Calculated properties

ordered spinel Li2NiMn3O8 was studied in r²SCAN+U, where its calculated VBM–CBM gap equals 2.05 eV.
Nb3 O8 V2 [P-1] was studied in DFT-HSE06, where its calculated VBM–CBM gap equals 0.23 eV.
Within DFT-HSE06, ZrOSe [R-3m] is found to have a calculated VBM–CBM gap of 2.09 eV.
O6 Rh1 Sb1 Te1 [P2_1] was studied in r²SCAN+rVV10, where its calculated VBM–CBM gap equals 0.89 eV.
LuY5Cu6Ge6 [R3] (no spin) was studied in r²SCAN+rVV10, where its calculated VBM–CBM gap equals 0.00 eV.
C2 Ca1 Co2 Y1 [P-4m2] was studied in DFT-r2SCAN, where its calculated VBM–CBM gap equals 0.00 eV.
Within DFT-r2SCAN, Cu2 Fe1 Mg1 [P-1] is found to have a calculated VBM–CBM gap of 0.00 eV.
Within DFT-HSE06, PO2F [P212121] is found to have a calculated VBM–CBM gap of 7.79 eV.